DFT results

amorphous SiO2 with 4.1 OH groups/nm², C atom (bonded to 3 H and C; one of 2 alike) of intact adsorbed AlMe2(OiPr), coverage 0.69 per nm² by HSE06 ΔSCF on r2SCAN+rVV10 geometries (remark: not checked against measurements; one small patch, and a learned potential made the glass; the surface is metastable, as it has a lower form; at best metastable, as a reacted form is lower) → C 1s core-level shift (CLS) referenced to the C atom with 3 H and one C as neighbors in an isolated AlMe2(OiPr) molecule 0.28 eV